{"compound": "K2NaAuF6", "space_group": "Fm-3m", "method": "HSE06", "volume [Å³/atom]": 16.2}
{"compound": "Al₅As₃O₃", "space_group": "Pmm2, no. 25", "method": "HSE06", "volume [Å³/atom]": 19.2}